- CdMg2TeSe2 (Cmc21, orthorhombic): the study of doping limits (r²SCAN+rVV10, against HSE06's band edges) n-type doping limit (E_CBM − EF) -0.08 eV, p-type dopability limit above the valence band edge 0.13 eV
- RuIr3O8 (Immm): r²SCAN shear elastic modulus 108 GPa, Young's modulus (Y) 288 GPa